Calculated properties

With r²SCAN, we obtain for CHo2N2O2 (P-3m1, no. 164) an electron effective mass m* of 0.72 mₑ.
With r²SCAN, we obtain for AlCNSi (P3m1, no. 156) an electron effective mass m* of 0.47 mₑ.
With r²SCAN, we obtain for Ac3Ga5O14Pb (P321, no. 150) an electron effective mass m* of 0.49 mₑ.
With r2SCAN+rVV10, we obtain for Pb4As2S6ICl (Pmn21) an electron effective mass m* of 0.97 mₑ.
Calculations on Na4P4Ra3 (Immm, no. 71) with r2SCAN+rVV10 yield an electron effective mass m* of 0.50 mₑ.
With r2SCAN+rVV10, we obtain for C8H12BGaIN4S2 (C2/m, no. 12) an electron effective mass m* of 1.10 mₑ.
With r²SCAN, we obtain for B2CsNbO6 (Pmn2_1, no. 31) an electron effective mass m* of 1.10 mₑ.
Calculations on CuMnO3 (P-1, no. 2) with r2SCAN+U yield an electron effective mass m* of 1.10 mₑ.
Calculations on AmF2O2 (R-3m, no. 166) with r2SCAN+rVV10 yield an electron effective mass m* of 11.00 mₑ.
Calculations on cubic ZnIn2S4 (Fd-3m) with r²SCAN yield an electron effective mass m* of 0.16 mₑ.
With r²SCAN, we obtain for Ba3H2O5Sc2 (I4/mmm, no. 139) an electron effective mass m* of 3.00 mₑ.
Calculations on BaCu2SSe3Sn (P1, no. 1) with r2SCAN+rVV10 yield an electron effective mass m* of 0.27 mₑ.
Calculations on Au2F12Zn (C2/c, no. 15) with r²SCAN yield an electron effective mass m* of 4.80 mₑ.
Calculations on Ba4GeSi (R-3m, no. 166) with r²SCAN yield an electron effective mass m* of 0.85 mₑ.
Calculations on Ca2TiO(PO4)2 (Cc) with r²SCAN yield an electron effective mass m* of 4.40 mₑ.
Calculations on Br6K2RbTl3 (C2/m, no. 12) with r2SCAN+rVV10 yield an electron effective mass m* of 0.45 mₑ.